{"compound": "cubic MgScIrRh", "space_group": "F-43m", "method": "r2SCAN", "density [g/cc]": 9.672, "average nearest-neighbor distance [Å]": 2.729, "a [Å]": 6.302, "mean distance between the scandium site and the 8 closest atoms [Å]": 2.729}
{"compound": "tetragonal Ga4SnSb2Te", "space_group": "I-42m", "method": "PBEsol+D3(BJ)", "volume per atom [A^3/atom]": 28}
{"compound": "Ga2Al2NSb3", "space_group": "Cm", "method": "PBEsol", "formation energy per atom [eV per atom]": 0.0}
{"compound": "orthorhombic NbRuMo4", "space_group": "Cmmm", "method": "r2SCAN", "volume per atom [A^3/atom]": 16}
{"compound": "rhombohedral FrKBr2", "space_group": "R-3m", "method": "AM05", "remark": "without LO-TO splitting", "highest Γ-point phonon frequency [1/cm]": 103}
{"compound": "B2 MnPd", "space_group": "Pm-3m", "system": "-1.2% biaxial strain in the (001) plane", "experiment": "unstrained MnPd (CuAuI type, P4/mmm): ordered moment = 4.4 μB (for Mn, 298 K, neutron diffraction)", "method": "SCAN", "remark": "not the ground state", "N(E) within ~0.2 eV of EF [states/eV per atom]": 0.455, "spin polarisation near the Fermi level [%]": -38.73, "largest local spin magnetic moment μ_spin [μB]": 4.164}
{"compound": "monoclinic Pb2ZnO2I2", "space_group": "C2/m", "method": "rVV10", "volume per atom [A^3/atom]": 25}
{"compound": "hexagonal Nb2CN", "space_group": "P6_3/mmc", "method": "r2SCAN", "a [Å]": 3.122, "c-axis lattice parameter [Å]": 10.62, "density [g/cc]": 7.843, "average nearest-neighbor distance [Å]": 2.219}
{"compound": "AgCu2Zn4", "space_group": "I4/mmm", "system": "on the lattice of MgCu2Zn4", "method": "vdW-DF2", "N(E) within ~0.2 eV of EF [states/eV per atom]": 0.271}
{"compound": "orthorhombic KBeN", "space_group": "Cmce", "method": "LDA", "remark": "doubtful: it includes the strain energy of another functional's geometry", "formation energy per atom [eV per atom]": -0.7}
{"compound": "monoclinic SnPbSi2O8", "space_group": "C2/m", "method": "HSE06", "theoretical Eg [eV]": 2.7}
{"compound": "MgZnCd2Te4", "space_group": "Cm", "system": "-3% biaxial strain in the (010) plane", "method": "PBEsol", "strain energy Es [meV atom⁻¹]": 12.49, "mean in-plane stress σ∥ (positive = tensile) [GPa]": -2.044}